Simulation summary

## non-crystalline In–Ga–Zn oxide with [In]:[Ga]:[Zn] = 2:3:1, Ga atom (bonded to 4 O at 1.81 to 1.92 Å), defect-free quenched configuration #7
LAK on r2SCAN geometries results
remark: such values missed their lab check; a learned potential made the glass
quadrupole coupling C_Q of ⁷¹Ga: 15.7 MHz

## the aqueous cleavage of the In-P bond of In(OH)2(H2O)-PH2 (a cluster model of InP) by OH⁻, 6 further explicit waters, etchant at 1 mol/L, hydrolysis
PBE0-D3(BJ)/SMD//B3LYP-D4 results
remark: this method missed its lab check; includes the metal's uptake of water; the metal may hold too few waters
Gibbs energy of the reactant complex relative to the separated reactants (25 °C): -51.4 kJ/mol
Gibbs energy of the first transition state relative to the separated reactants (In-P breaks, 25 °C): 56.5 kJ/mol
Gibbs energy of the intermediate relative to the separated reactants (with the bond broken and no new group other than water on the metal, 25 °C): 49.9 kJ/mol
Gibbs energy of the second transition state relative to the separated reactants (H transfer, 25 °C): 51.1 kJ/mol
Gibbs energy of the product complex relative to the separated reactants (25 °C): -8.8 kJ/mol

## pristine GaN(10-10), band of the umbrella of CH3 bonded to N (mixed with the antisymmetric deformation of CH3 bonded to N; antisymmetric deformation of CH3 bonded to Si; the higher in wavenumber of 2 such; one mode per cell) at the reacting site after the step SiMe3(NMe2) → SiMe3* + NMe2*, supercell cross-section 1.0 nm²
PBEsol results
remark: not checked against measurements; the product may have lower forms
infrared intensity (per cell, field normal to the surface): 0.0 km/mol

## 4H-silicon carbide, chlorine incorporated on the carbon sublattice complexed with an interstitial nitrogen atom (Cl_C–N_i), 4H polytype, charge -1, spin 1/2, on the hexagonal site of C, about Cs symmetry, nucleus: Si with 4 C at 1.84 to 1.90 Å and 1 Si at 2.51 Å, 2.51 Å from the atom with the most spin, mean of 2 alike
HSE06 results
remark: rough, as it's sensitive to the k-mesh; the isotropic part lacks core polarization
isotropic ²⁹Si hyperfine coupling a: -28.1 MHz
axial ²⁹Si hyperfine coupling b (A∥ = a + 2b): -1.22 MHz

## hydroxyl-covered anatase TiO2(001) with a terminal OH density of 4.7 × 10¹⁴ cm⁻², F atom (bonded to Ti of the surface; one of 2 alike) of reacted F2 (split into 2 × F (on Ti)), adsorbate coverage of 0.78 per nm²
r2SCAN+rVV10 results
remark: the real surface's full reconstruction is left out; other products may be lower
bond length F-Ti (to the surface): 1.77 Å
height above the adsorbate-free surface's top heavy atom: 0.4 Å

## hydrogenated amorphous silicon carbide (SiC:H) with 42% H (modelled as Si40C44H60), reaction Si-C + HCl → Si-Cl + H-C of one molecule with one Si-C bond, at one 1.9 Å bond picked for a low transition state, with the attacked Si bonded to 4 C, and the leaving C to 4 Si at angles of 84°, 104° and 136° to the bond
r2SCAN+rVV10 results
remark: the glass is a bond-switching model
zero-point correction to the energy of the molecule beside the bond before it reacts (relative to the free gas and the empty glass): 0.05 eV
zero-point correction to the reaction energy (from the free gas and the empty glass): 0.16 eV

## a single Au adatom at an A step (with a square microfacet) of Ir(111)
PBEsol results
remark: the same calculation in r2SCAN+rVV10 missed its lab check on metal adatoms
adsorption energy at the step's foot, from the free atom (negative if bound): -4.257 eV

## non-crystalline In–Ga–Zn oxide with [In]:[Ga]:[Zn] = 3:2:1, O atom (neighbours Ga at 1.85 Å (which has 4 O), In at 2.21 Å (6 O), In at 2.21 Å (6 O), Ga at 2.22 Å (5 O)), sample 4, generated by quenching, no defect introduced, smeared by 1 eV, energy axis anchored to the peak position measured for ZnO
r2SCAN with a full core hole results
remark: not checked against measurements; a learned potential made the glass
peak cross-section of the O K-edge absorption (1st of 3 peaks): 0.93 Mb
peak cross-section of the O K-edge absorption (2nd of 3 peaks): 0.90 Mb
peak cross-section of the O K-edge absorption (3rd of 3 peaks): 0.52 Mb